First-principles data

Task: estimate the harmonic transition-state theory on optB88-vdW//rev-vdW-DF2 result for RhH(CO)4* dissociation to RhH(CO)3* + CO* on CO-precovered Rh(111) (7.9 CO nm⁻²) (periodic surface cell of 1.01 square nanometres) (remark: the same calculation in rev-vdW-DF2 missed its lab check on clean surfaces' barriers; the saddle has no imaginary mode on a rigid slab; may be too fast, as any rise to the separated fragments isn't counted).
Answer: log10 of the reaction probability per collision from the gas (300 °C, if the layer doesn't block it) 0.0

Q: What does harmonic transition-state theory on rev-vdW-DF2 give for the reaction IrCp(CO)2* → IrCp(CO)* + CO* on Ir(211) precovered with 7.7 O per nm² (periodic surface cell of 1.82 square nanometres) (remark: this method missed its lab check on clean surfaces' barriers; may be too fast, as any rise to the separated fragments isn't counted)?
A: The log10 of the reaction probability per collision from the gas (300 °C, if the layer doesn't block it) is 0.0.